formula  case  functional  remark  Ru-H distance of the bond formed in the reaction, in the product geometry [Å]
TiN(111), with a full layer of O in the places of the next N, and H on one O in three, carrying the product of O-H* + Ru(dmbd)(CO)3 → O-Ru(CO)3(dmbd·H)*  reaction Ru(CO)3(dmbd·H)* + H2 → Ru(CO)2(dmbd·H)(H2)* + CO, 0.93 nm² cell  r²SCAN+rVV10  -  2.00
amorphous WO3 with 4.1 OH per nm² (a model of tungsten's native oxide), carrying the product of O-H* + RuCpEt(CO)2 → O-Ru(C5H5)(CO)2* + C2H6  reaction Ru(C5H5)(CO)2* + H2 → RuH(CO)2* + CpH, A = 1.46 nm² per cell  r²SCAN+rVV10  one patch of a glass that a learned potential made; the precursor's own reaction is doubtful  1.54
amorphous MoO3 with 4.1 OH per nm² (a model of molybdenum's native oxide), carrying the product of O-H* + Ru(tmm)(CO)3 → O-Ru(CO)3(tmm·H)*  reaction Ru(CO)3(tmm·H)* + H2 → RuH(CO)3* + tmm·H2, A = 1.46 nm² per cell  r²SCAN+rVV10  one patch of a glass that a learned potential made  1.62
Ru(C6H6)(chd)-exposed amorphous HfO2 (6.7 OH·nm⁻²) carrying O-Ru(C6H6)(chd·H)* from reaction with O-H*  reaction Ru(C6H6)(chd·H)* + H2 → RuH(C6H6)* + chd·H2, A = 1.19 nm² per cell  r²SCAN+rVV10  one patch of a glass that a learned potential made; other bonds change too  1.61